First-principles data

perovskite-type BaTiO3 in which lanthanum replaces 4 of the barium atoms and aluminum replaces 4 of the titanium atoms in 8 formula units (one SQS supercell, lattice and ions fully relaxed) was studied in LDA (remark: not checked against measurements), where its E_form from 0.5 perovskite-type BaTiO3 and 0.5 perovskite-type LaAlO3 equals 148.3 meV per formula unit.